Computed values

Cmcm FeAl6(001) on F-43m ZnS(110) was studied in r²SCAN+rVV10 with HSE06 band edges (remark: this method failed a lab check: a barrier's change between two metals on one substrate), where its Schottky barrier height for electrons equals 1.31 eV and its Schottky barrier height for holes equals 2.09 eV.
Hf3Zr3BeGe2 (P-62m) was studied in r²SCAN, where its V/N equals 19.3 A^3/atom.
the NaI(100)/Rb2CaH4(001) interface was studied in r²SCAN+rVV10 with HSE06 band edges, where its ΔEv (NaI relative to Rb2CaH4) equals 0.316 eV and its ΔEc (NaI relative to Rb2CaH4) equals 0.357 eV.
C3NTi4 (R-3m, #166) was studied in r²SCAN, where its calculated energy gap equals 0.00 eV.
GaSb/InP on InAs0.0625P0.9375(110) was studied in HSE06 with spin–orbit coupling, where its ΔEc (InP relative to GaSb) equals -0.361 eV, its ΔEv (GaSb relative to InP) equals 1.30 eV, its calculated bandgap of GaSb equals 0.416 eV and its calculated bandgap of InP equals 1.36 eV.
CaS(100) covered by TaSi2(0001) was studied in r²SCAN+rVV10 with HSE06 band edges (remark: this method failed a lab check: a barrier's change between two metals on one substrate), where its Schottky barrier height for electrons equals 0.989 eV and its Schottky barrier height for holes equals 2.41 eV.
Within HSE06 with spin–orbit coupling, the SiGe (Ge fraction 0.875)–SiSn (Sn fraction 0.0625) heterointerface grown on Si(001) is found to have a ΔEc (Si0.9375Sn0.0625 relative to Si0.125Ge0.875) of -0.354 eV, a ΔEv (Si0.125Ge0.875 relative to Si0.9375Sn0.0625) of 0.665 eV, a calculated bandgap of Si0.125Ge0.875 of 0.534 eV and a calculated bandgap of Si0.9375Sn0.0625 of 0.846 eV.
Within r²SCAN+rVV10, YCu5(10-10)/hexagonal GaN(10-10) (remark: this method failed a lab check: work of separation) is found to have a work of separation W_sep of 2.51 J m-2.
Br3La14P12 (I4/m, #87) was studied in r²SCAN+rVV10, where its heat of formation equals -1.82 eV per atom.
Within r²SCAN+rVV10, ZnO(0001)A/Ag2SiS3(10-1) is found to have a work of separation W_sep of 0.728 J m-2, a minimum distance across the interface d_min of 1.63 Å and an interfacial dipole energy of -0.568 eV.
Within r²SCAN+rVV10, Sc3Bi (Pm-3m) is found to have a density of 6.04 g cm⁻³, a signed distance to the hull of all other phases (positive above) of 85 meV/atom, an E_coh of 4.22 eV per atom and a Fermi-level density of states of 0.70 per eV per atom.
Within r²SCAN+rVV10, F-43m ZnS(110) on Fm-3m PbS(110) is found to have a work of separation W_sep of 0.393 J m-2, a minimum distance across the interface d_min of 2.35 Å and an interfacial dipole energy of 1.10 eV.
amorphous Sc0.8Hf0.2O1.6 on 4H-SiC was studied in r²SCAN (remark: a learned potential made the glass), where its insulator density equals 4.80 g cm⁻³ and its insulator ε∞ equals 4.08.
Within HSE06 with spin–orbit coupling, the InGaAs (In fraction 0.4375)–In0.4375Al0.4375Ga0.125As heterointerface grown on In0.375Ga0.625As(001) is found to have a ΔEc (In0.4375Al0.4375Ga0.125As relative to In0.4375Ga0.5625As) of 0.423 eV, a ΔEv (In0.4375Ga0.5625As relative to In0.4375Al0.4375Ga0.125As) of 0.228 eV, a calculated bandgap of In0.4375Ga0.5625As of 0.723 eV and a calculated bandgap of In0.4375Al0.4375Ga0.125As of 1.37 eV.
Within HSE06 with spin–orbit coupling, the InAlAs (In fraction 0.9375)–InAlSb (In fraction 0.25) heterointerface grown on In0.25Al0.75Sb(001) is found to have a ΔEc (In0.25Al0.75Sb relative to In0.9375Al0.0625As) of 1.46 eV, a ΔEv (In0.9375Al0.0625As relative to In0.25Al0.75Sb) of -0.138 eV, a calculated bandgap of In0.9375Al0.0625As of 0.100 eV and a calculated bandgap of In0.25Al0.75Sb of 1.42 eV.
Within r²SCAN+rVV10, LiF(100)/Sr2Ta2O7(010) is found to have a work of separation W_sep of 0.490 J m-2, a minimum distance across the interface d_min of 2.07 Å and an interfacial dipole energy of -0.558 eV.
In the lab, Al on ZnO shows a Schottky barrier for electrons of 0 eV (single crystal, nonpolar face, vacuum-cleaved). Within r²SCAN+rVV10 with HSE06 band edges, Fm-3m Al(100) on P63mc ZnO(10-10) (remark: this method failed a lab check: a barrier's change between two metals on one substrate) is found to have a Schottky barrier height for electrons of -0.168 eV and a Schottky barrier height for holes of 2.69 eV.
Within HSE06 with spin–orbit coupling, the AlAsSb (Sb fraction 0.4375)–InAlP (In fraction 0.8125) heterointerface grown on InP(001) is found to have a ΔEc (In0.8125Al0.1875P relative to AlAs0.5625Sb0.4375) of -0.316 eV, a ΔEv (AlAs0.5625Sb0.4375 relative to In0.8125Al0.1875P) of 0.439 eV, a calculated bandgap of AlAs0.5625Sb0.4375 of 1.55 eV and a calculated bandgap of In0.8125Al0.1875P of 1.68 eV.
cubic C(110)/Ba3SiO5(001), fit 2 was studied in r²SCAN+rVV10, where its minimum distance across the interface d_min equals 1.29 Å.
Within r²SCAN+rVV10 with HSE06 band edges, SrZnO2(100) covered by Mo(110) (remark: this method failed a lab check: a barrier's change between two metals on one substrate) is found to have a Schottky barrier height for electrons of 1.93 eV and a Schottky barrier height for holes of 1.93 eV.
Hf2Si on Si(110) was studied in r²SCAN with HSE06 band edges, where its Schottky barrier height for electrons equals 0.359 eV and its Schottky barrier height for holes equals 0.760 eV.
Within r²SCAN+rVV10 with HSE06 band edges, P3221 SiO2(10-10) on C2/m AlNbO4(20-1) is found to have a ΔEv (SiO2 relative to AlNbO4) of -1.81 eV and a ΔEc (SiO2 relative to AlNbO4) of 0.938 eV.
rhombohedral Ga2O3(0001)/zinc-blende BN(111)B was studied in r²SCAN+rVV10, where its work of separation W_sep equals 2.84 J m-2, its minimum distance across the interface d_min equals 1.38 Å and its interfacial dipole energy equals -2.69 eV.
P42/mnm MnF2(110) on I-42d MgSiAs2(110) was studied in r²SCAN+rVV10, where its work of separation W_sep equals 0.620 J m-2, its minimum distance across the interface d_min equals 1.88 Å and its interfacial dipole energy equals 0.369 eV.